SrMn2Cl6 [P-31m] was studied in r2SCAN, where its mass density equals 2.933 g cm⁻³, its mean nearest-neighbour distance equals 2.576 Å, its cell parameter a equals 6.528 Å, its c lattice constant equals 6.293 Å and its average distance from the Cl site to its 2 nearest neighbors equals 2.533 Å. Within r2SCAN, orthorhombic Ru5Pb3 [Cmmm] is found to have a mass density of 13.64 g cm⁻³, a mean nearest-neighbour distance of 2.768 Å, a cell parameter a of 6.513 Å, a lattice parameter b of 9.259 Å, a c lattice constant of 4.550 Å and an average distance from the Ru site to its first coordination shell of 2.962 Å. Within PBEsol, tetragonal PdGa2 [I4/mcm] is found to have a mass density of 8.449 g cm⁻³, a mean nearest-neighbour distance of 2.630 Å, a cell parameter a of 5.987 Å, a c lattice constant of 5.393 Å and an average distance from the Ga site to its 15 nearest neighbors of 3.023 Å. Within r2SCAN, tetragonal ZrSc7As4 [I-42m] is found to have a mass density of 4.905 g cm⁻³, a mean nearest-neighbour distance of 2.779 Å, a cell parameter a of 5.655 Å, a c lattice constant of 14.94 Å and an average distance from the As site to its 9 nearest neighbors of 2.868 Å. Within r2SCAN, tetragonal Co2FeGa [P4/mmm] is found to have a mass density of 8.802 g cm⁻³, a mean nearest-neighbour distance of 2.462 Å, a cell parameter a of 3.985 Å, a c lattice constant of 2.892 Å and an average distance from the Ga site to its 8 nearest neighbors of 2.462 Å. tetragonal RbSrSb [P4/nmm] was studied in HSE06, where its mass density equals 3.534 g cm⁻³, its mean nearest-neighbour distance equals 3.437 Å, its cell parameter a equals 5.674 Å, its c lattice constant equals 8.607 Å and its average distance from the Sb site to its 5 nearest neighbors equals 3.391 Å. Within HSE06, monoclinic Al2Si2O7 [C2/m] is found to have a mass density of 3.448 g cm⁻³, a mean nearest-neighbour distance of 1.665 Å, a cell parameter a of 5.940 Å, a lattice parameter b of 7.999 Å, a c lattice constant of 4.627 Å and a conventional-cell β of 103.3 deg. Experimentally, Al2Si2O7 (metakaolinite) has a density of 2.6 g/cm³ (298 K). Within r2SCAN, tetragonal ordered GaAs0.2Sb0.8 [I-4m2] is found to have a mass density of 5.484 g cm⁻³, a mean nearest-neighbour distance of 2.605 Å, a cell parameter a of 4.276 Å, a c lattice constant of 30.16 Å and an average distance from the Ga site to its 4 nearest neighbors of 2.617 Å. Within r2SCAN, orthorhombic Cd2AlAsN4 [Pmn21] is found to have a mass density of 6.156 g cm⁻³, a mean nearest-neighbour distance of 1.920 Å, a cell parameter a of 6.312 Å, a lattice parameter b of 6.037 Å, a c lattice constant of 5.419 Å and an average nearest-neighbor distance around As (CN = 4) of 1.808 Å. Within r2SCAN+D3(BJ), Ge2S3Te [Pm] is found to have a mass density of 4.594 g cm⁻³, a mean nearest-neighbour distance of 2.443 Å, a cell parameter a of 6.225 Å, a lattice parameter b of 3.403 Å, a c lattice constant of 6.298 Å and a conventional-cell β of 90.12 deg. Within HSE06, rhombohedral CsPS2 [R-3m] is found to have a mass density of 4.007 g cm⁻³, a mean nearest-neighbour distance of 2.733 Å, a cell parameter a of 3.726 Å, a c lattice constant of 23.58 Å and an average distance from the P site to its 6 nearest neighbors of 2.510 Å. Within r2SCAN, tetragonal Sc4HfCd [P4/mmm] is found to have a mass density of 5.572 g cm⁻³, a mean nearest-neighbour distance of 3.133 Å, a cell parameter a of 3.218 Å, a c lattice constant of 13.54 Å and an average distance from the Cd site to its 12 nearest neighbors of 3.127 Å. tetragonal ZrTiV2Si2 [P4mm] was studied in r2SCAN, where its mass density equals 5.342 g cm⁻³, its mean nearest-neighbour distance equals 2.578 Å, its cell parameter a equals 3.606 Å, its c lattice constant equals 7.105 Å and its average distance from the V site to its 8 nearest neighbors equals 2.543 Å. Within HSE06, In3Al2As5 [I-4m2] is found to have a mass density of 4.914 g cm⁻³, a mean nearest-neighbour distance of 2.555 Å, a cell parameter a of 4.195 Å, a c lattice constant of 29.69 Å and an average distance from the As site to its 4 nearest neighbors of 2.571 Å. SnP3 [Pmm2] was studied in PBEsol, where its mass density equals 4.704 g cm⁻³, its mean nearest-neighbour distance equals 2.460 Å, its cell parameter a equals 3.745 Å, its lattice parameter b equals 5.192 Å, its c lattice constant equals 3.842 Å and its average distance from the P site to its first coordination shell equals 2.620 Å. In the lab, SnP3 (R-3m) shows a density of 4.1 g/cm³ (273 K). trigonal In4B2As3Sb3 [P3m1] was studied in r2SCAN (remark: doubtful: two programs disagree under PBEsol), where its mass density equals 5.542 g cm⁻³. tetragonal In2SbBi [I-42d] was studied in r2SCAN, where its mass density equals 6.310 g cm⁻³, its mean nearest-neighbour distance equals 2.866 Å, its cell parameter a equals 6.659 Å, its c lattice constant equals 13.30 Å and its average distance from the In site to its 4 nearest neighbors equals 2.883 Å. trigonal Mo5S2Se6Te2 [P3m1] was studied in rVV10, where its mass density equals 6.500 g cm⁻³, its mean nearest-neighbour distance equals 2.577 Å, its cell parameter a equals 3.373 Å, its c lattice constant equals 33.01 Å and its average distance from the Mo site to its first coordination shell equals 2.579 Å. tetragonal AgCuCdSnTe4 [I-4] was studied in r2SCAN, where its mass density equals 5.919 g cm⁻³, its mean nearest-neighbour distance equals 2.663 Å, its cell parameter a equals 6.391 Å, its c lattice constant equals 12.54 Å and its average distance from the Cd site to its 4 nearest neighbors equals 2.857 Å. rhombohedral ordered AlSe0.5S0.5 [R3m] was studied in PBEsol, where its mass density equals 3.571 g cm⁻³, its mean nearest-neighbour distance equals 2.537 Å, its cell parameter a equals 3.530 Å, its c lattice constant equals 21.32 Å and its average distance from the Al site to its 6 nearest neighbors equals 2.722 Å. Within r2SCAN, trigonal Cu2Ga3 [P-3m1] is found to have a mass density of 7.474 g cm⁻³, a mean nearest-neighbour distance of 2.465 Å, a cell parameter a of 4.156 Å, a c lattice constant of 4.994 Å and an average distance from the Ga site to its first coordination shell of 2.695 Å. Within r2SCAN, spinel Zr3N4 is found to have a mass density of 5.740 g cm⁻³, a mean nearest-neighbour distance of 2.136 Å, a cell parameter a of 9.138 Å and an average distance from the Zr site to its first coordination shell of 2.187 Å. When Zr3N4 (cubic (c-Zr3N4), I-43d) is measured, the density is 7.15 g/cm³. SbAsO2F2 [P1] was studied in rVV10, where its mass density equals 4.399 g cm⁻³, its mean nearest-neighbour distance equals 1.897 Å, its average nearest-neighbor distance around As (CN = 3) equals 1.837 Å and its average nearest-neighbor distance around Sb (CN = 3) equals 2.041 Å. Within HSE06, NiZrF6 [Fm-3m] (-0.75% biaxial strain in the (001) plane) is found to have a mass density of 3.442 g cm⁻³, a mean nearest-neighbour distance of 1.990 Å, a minimum first-shell distance around Zr of 1.998 Å, a longest Zr bond length in the first coordination shell of 2.006 Å and a strain perpendicular to the (001) plane of 0.211 %.